{"formula": "InAl3N3Sb", "sg": "Pm", "case": "on the lattice of InAl3N3As", "xc": "r2SCAN+SOC", "calculated bandgap [eV]": 0.00}